Computed values

According to r²SCAN+rVV10, MgO(100) on top of Sr3As4(010) has a work of separation per unit area of 0.469 J/m^2, a minimum atom–atom distance between film and substrate of 2.64 Å and an interface dipole of -0.320 eV. At the r²SCAN+rVV10 level, ScB2(10-11) on top of hexagonal MoTe2(0001) (remark: this method failed a lab check: work of separation) shows a work of separation per unit area of 0.713 J/m^2.